First-principles data

When beta-BeO is calculated with r2SCAN+rVV10, averaged at 300 K, the ⟨mh*⟩ is 1.69 m₀. When tetragonal As2Ca2OSr2 (I4/mmm, no. 139) is calculated with HSE06, the calculated direct band gap is 1.77 eV and the calculated SOC-corrected band gap is 1.66 eV. We ran PBEsol, with HSE06's band energies on tetragonal HgMg2S4Zn (I-42m, no. 121) (carriers: electrons) and found that its electron mobility μe along the most favorable axis, from full electron–phonon matrix elements is 250 cm2/V·s, its μe ⊥ c (tetragonal, trigonal or hexagonal) is 250 cm2/V·s, its c-axis electron mobility (tetragonal, trigonal or hexagonal) is 200 cm2/V·s, its weighted electron mobility μ(m*_DOS/me)^(3/2) is 25 cm2/V·s, its electron transport relaxation time τe is 32 fs and its magnitude of the Seebeck coefficient at an electron concentration of 10¹⁸ cm⁻³ in that model is 270 μV K⁻¹. When orthorhombic SeSi2 (Pmmn, no. 59) is calculated with r2SCAN+D4, the bulk modulus B0 is 38 GPa. We ran r2SCAN+U+rVV10, at 300 K with vibrations on triclinic AsNi2O6Sb (P-1, no. 2) and found that its mean atomic volume at T = 300 K including lattice vibrations from r2SCAN with a Hubbard U correction is 10.96 Å^3/atom. We ran r2SCAN on hexagonal AsKZn (P63/mmc, no. 194) and found that its magnetic moment is 0.0 μB per atom. We ran r2SCAN on the CsCl-type HfPd(1 1 0) surface and found that its γ_surf is 1.5 J m⁻². We ran r2SCAN+rVV10 on monoclinic Nb2O6Sn (C2/c, no. 15) and found that its elongation of the crystal's equilibrium form is 1.109, its equilibrium crystal shape (ECS) flatness is 1.34, its percentage area of the main crystallographic form in the equilibrium habit is 33 %, its average surface energy of the equilibrium crystal shape is 0.84 J m⁻², its energy of formation of a 5 nm nanocrystal is -2.547 eV atom⁻¹ and its ECS sphericity is 0.90. When the orthorhombic CDyMn2Si(1 1 2) surface (Cmcm, no. 63) is calculated with the study of adsorption in BEEF-vdW (on RPBE's structures), the BEEF-vdW error estimate for E_ads(H) is 0.11 eV, the BEEF-vdW error estimate for E_ads(N) is 0.33 eV and the σ_BEEF-vdW(ΔE_ads(H) − ΔE_ads(N)) is 0.24 eV. When orthorhombic Mo5Ta (Cmmm, no. 65) is calculated with r2SCAN, the magnetic moment is 0.0 μB per atom. We ran r2SCAN on Co21In2B6 (Fm-3m) and found that its calculated band-gap energy is 0.0 eV. We ran r2SCAN on tetragonal Ba3O5Si (I4/mcm, no. 140) and found that its ρ is 5.75 g cm⁻³, its E_hull (compound itself excluded from the hull) is -5 meV atom⁻¹ and its cohesive energy per atom is 5.93 eV atom⁻¹. When orthorhombic Se4Sn3 (Pbam, no. 55) is calculated with r2SCAN, the magnetic moment is 0.0 μB per atom. We ran r2SCAN+rVV10 on TlAs (P63mc) and found that its volume per atom is 30 Å^3/atom. We ran r2SCAN on orthorhombic Pd3Te2 (Ibam, no. 72) and found that its volume per atom is 20 Å^3/atom. When interstitial Cl in Mg2Si (Pnma) is calculated with r2SCAN (remark: with the framework broken), the binding energy of a single interstitial Cl atom is 1.05 eV.